Simulation summary

DFT-HSE06 gives Cs$_{2}$MnSnO$_{4}$ (cesium manganese tin oxide) in I$\bar{4}$ a computed energy gap of 2.62 eV.
r2SCAN+rVV10 gives Rb3Ce2UTe6 in C2/m a maximum spin moment within an atomic sphere of 2.82 μB.